We ran optB88-vdW on a neutral Te interstitial in MoS2Te2W (#164) (supercell of 48 atoms) and found that its calculated gap between filled and empty levels is 0.000 eV. We ran mBJ on Ga2TeS5 (P1) (remark: doubtful) and found that its hole mass (harmonic mean over directions) is 2.039 m_e. We ran EAM (force field) on CoFePd4Pt3 (#8) and found that its shear modulus (Hill average) is 67.88 GPa, its Young's modulus (Hill average) is 186.1 GPa, its highest zone-centre vibration of the computed cell is 231.5 cm⁻¹, its energy of mixing from FePd4Pt4 and FePd4Co4 in the C2/m structure is -14.21 meV/atom, its Poisson's ratio (Hill average) is 0.370 and its longitudinal speed of sound in a polycrystal is 4.713 km/s. We ran MGGAC on the (100) surface plane of γ-As2Rh2Sr (4.0 Å thin film) and found that its work function is 4.71 eV. We ran HISS on La3MoO6 (#148) (remark: not the ground state) and found that its calculated widest gap near the Fermi level is 3.400 eV, its calculated gap between filled and empty levels is 3.400 eV and its largest spin moment on one atom is 2.099 μB. When a (001) film of MgIn8 (about 10 Å thick) is calculated with r²SCAN (remark: doubtful), the density of states within about 0.2 eV of the Fermi level is 0.361 states/eV per atom. When GeNi3 (#139) is calculated with r²SCAN, the volume is 11.0 Å³ per atom. We ran HSE06 on the (110) surface plane of Ir2Rh (#123) (7.6 Å thin film) and found that its density of states within about 0.2 eV of the Fermi level is 1.244 states/eV per atom. We ran r²SCAN on Hf incorporated on the vanadium sublattice in MoSiV2 (#131) (1 of 16 replaced) (remark: doubtful: the average over energy may be far from the value at the Fermi level itself, and can even change the other way) and found that its density of states within about 0.4 eV of the Fermi level is 0.777 states/eV per atom. We ran r²SCAN on BiO3Sr (#146) (remark: doubtful) and found that its hole mass (harmonic mean over directions) is 7.008 m_e. When RaF2 (Fm-3m) is calculated with HISS, the bulk modulus is 56 GPa. We ran PET-OMat-S (machine-learned potential) on Ge3La2Pt2Si (#38) and found that its volume is 21.1 Å³ per atom.